First-principles data

Formula	Symmetry	System	Theory	Remark	Result
Sc<sub>12</sub>TiIn<sub>3</sub>	P4/mmm	Mg dopant on an In site (site 1 of 2), 1 in 6	r²SCAN+SOC	-	DOS near E<sub>F</sub> (about ±0.4 eV) 1.335 states/eV per atom
Ag<sub>2</sub>SiTe<sub>3</sub>(010) surface	Cmc2<sub>1</sub>	7.6 Å film	r2SCAN meta-GGA	-	electron affinity χ 4.04 eV
Ca2Rh3Zn	R-3m	Ga substituting for Zn, 1 in 4	DFT (PBEsol)	-	DOS near E<sub>F</sub> (about ±0.4 eV) 0.831 states/eV per atom
BaAgZn<sub>2</sub>	R-3m	-	MS-PBEl	-	DOS near E<sub>F</sub> (about ±0.2 eV) 0.625 states/eV per atom; average band velocity magnitude at E<sub>F</sub> 5.344 10⁵ m/s
Ca<sub>3</sub>Ni<sub>2</sub>Sn<sub>4</sub>(010) surface	C2/m	4.6 Å film	r2SCAN meta-GGA	-	mean nearest-neighbor separation 2.631 Å; film thickness t from the outermost nuclear positions 2.951 Å; min. internuclear distance 2.444 Å
LaRh<sub>2</sub>CoGa<sub>4</sub>	R-3m	-	WC	doubtful: it includes the strain energy of another functional's geometry	ΔH<sub>f</sub> -0.58 eV per atom
Hf2Zr2GaSi	C2	-	r²SCAN+SOC	-	DOS near E<sub>F</sub> (about ±0.4 eV) 0.739 states/eV per atom; enthalpy of mixing ΔH<sub>mix</sub> from the I422 end members Zr<sub>4</sub>GaSi and Hf<sub>4</sub>GaSi 4.814 meV atom⁻¹
Hf<sub>8</sub>Co<sub>4</sub>Sn<sub>3</sub>Sb	Cm	-	r²SCAN+rVV10	-	ΔH<sub>f</sub> -0.39 eV per atom
ZrInSb<sub>2</sub>	Amm2	Y dopant on a Zr site, 1 in 6	HSE06 hybrid DFT	doubtful: it includes the strain energy of another functional's geometry	energy of substitution -0.78 eV
Au<sub>2</sub>AlGaS<sub>4</sub>	I222	-	HSE06+D3	-	K<sub>0</sub> 24 GPa
Y<sub>2</sub>PdSe	R-3m	-	r2SCAN meta-GGA	-	volume per atom 24.4 Å3/atom
WIr<sub>2</sub>Ga(110) surface	P4/mmm	4.0 Å film	HSE06 hybrid DFT	-	DOS near E<sub>F</sub> (about ±0.2 eV) 0.702 states/eV per atom
NaPdPS<sub>4</sub>	Fmmm	neutral S vacancy, 28-atom cell	B1WC	-	computed widest DOS gap near the Fermi level E<sub>F</sub> 2.160 eV; computed E<sub>gap</sub> (HOMO-LUMO) 2.160 eV
Y<sub>3</sub>Sc<sub>4</sub>N<sub>7</sub>	R-3m	neutral Y self-interstitial, 42-atom cell	r2SCAN meta-GGA	doubtful: a label or description may not fit the structure that was computed	largest host-atom relaxation distance 1.994 Å
Ti<sub>5</sub>Nb<sub>3</sub>C<sub>2</sub>N<sub>6</sub>	Pm	-	DFT (PBEsol)	-	DOS near E<sub>F</sub> (about ±0.4 eV) 0.391 states/eV per atom
TiPd<sub>4</sub>Al<sub>3</sub>(11-20) surface	R-3m	6.5 Å film	r2SCAN meta-GGA	-	DOS near E<sub>F</sub> (about ±0.2 eV) 0.516 states/eV per atom
K<sub>2</sub>HgGeSe<sub>4</sub>(100) surface	I-42m	4.0 Å film	DFT (PBEsol)	-	electron affinity χ 3.41 eV
ScZrZn2	Fm-3m	-	WC	-	DOS near E<sub>F</sub> (about ±0.2 eV) 0.933 states/eV per atom; average band velocity magnitude at E<sub>F</sub> 2.491 10⁵ m/s
Mg<sub>2</sub>HgZnTe<sub>4</sub>	P-4m2	Ga dopant on a Zn site, 1 in 4	BLYP	doubtful: it includes the strain energy of another functional's geometry	energy of substitution 0.54 eV
Ba<sub>2</sub>Sr<sub>4</sub>N<sub>3</sub>H<sub>3</sub>	C2/m	-	DFT (PBEsol)	-	low-frequency dielectric constant 18.1
Si8Ge5Sn3	P3m1	neutral Si-on-Ge antisite (site 5 of 5), 64-atom cell	GAM	-	computed E<sub>gap</sub> (HOMO-LUMO) 0.000 eV
Ta<sub>3</sub>W	-	(110)-oriented film, about 9 Å thick	r2SCAN meta-GGA	-	DOS near E<sub>F</sub> (about ±0.2 eV) 1.014 states/eV per atom
SrAg<sub>2</sub>Al<sub>2</sub>(100) surface	I4/mmm	4.3 Å film	r2SCAN meta-GGA	-	work function 3.33 eV
Y5N	R-3m	(11-20) surface, 3.5 Å film	HSEsol	-	DOS near E<sub>F</sub> (about ±0.2 eV) 1.046 states/eV per atom
TaAu	P4/mmm	(110) surface, 12.2 Å film	MACE-MPA-0 (machine-learned potential)	-	surface formation energy 1.93 J m⁻²
Ru2Ni2Cu	I4/mmm	-	HSE06 hybrid DFT	-	DOS near E<sub>F</sub> (about ±0.2 eV) 0.658 states/eV per atom
NbOBrI2	C2	neutral Br vacancy, 30-atom cell, from the pure elements	r²SCAN+D3(BJ)-ATM	doubtful: it includes the strain energy of another functional's geometry	energy of formation 2.70 eV
Ba<sub>2</sub>LaTaO<sub>6</sub>	R-3	Te dopant on a Ta site, 1 in 4	MS-PBEl	doubtful	total spin moment m<sub>s</sub> of the cell 0.481 μ_B; max. atomic spin moment m<sub>s</sub> 0.095 μ_B
thallium chloride(001) surface	Fm-3m	12.7 Å film	LAK	-	ionization energy 5.90 eV
F6Na2Th(11-20)	P-31m, no. 162	11.3 Å slab	HSE12+SOC	-	computed E<sub>g</sub>^dir 8.748 eV
Cs<sub>2</sub>TlAs(010) surface	P2<sub>1</sub>/m	7.5 Å film	HSE06 hybrid DFT	-	computed E<sub>g</sub>^dir 0.964 eV
G-phase Ti<sub>6</sub>Ni<sub>7</sub>Al<sub>16</sub>	-	neutral Ni-on-Al antisite defect (12-fold site), 29-atom cell, from the pure elements	HSE06 hybrid DFT	doubtful: it includes the strain energy of another functional's geometry	energy of formation 0.49 eV